Simulation summary

crystal  system  theory  remark  result
amorphous Ga-Zn oxide (Ga:Zn = 1:1)  Zn atom (neighbours O at 1.90, 1.97 and 2.05 Å; H at 1.65 Å; nearest metal Zn at 2.99 Å; 1.65 Å from the defect) at interstitial H (charge -1; as H on metal; nearest metals Zn at 1.6 Å, Zn at 1.8 Å, Ga at 2.8 Å, Zn at 2.9 Å and Zn at 2.9 Å)  LAK ΔSCF on r2SCAN geometries  not checked against measurements; a learned potential made the glass; usually not the lowest form at this charge; without the cell's charged background, about 0.2 eV higher per unit of positive charge  zinc 2p core-level binding energy minus its mean value in the film without defects -0.48 eV
amorphous SrTiO3  reaction Sr-O + HF → Sr-F + H-O of one molecule with one Sr-O bond, at one 2.66 Å bond picked for a low transition state, with the attacked Sr bonded to 7 O, and the leaving O to 1 Ti and 3 Sr at angles of 81°, 107° and 136° to the bond  r2SCAN+rVV10  this method missed its lab check on reaction energies; a learned potential made the glass; other bonds change too; the search is unsure in glasses with a metal; the molecule falls apart with no barrier; the attacked bond doesn't fully break  reaction energy ΔE referenced to the isolated molecule and the bare glass, negative if favorable -1.52 eV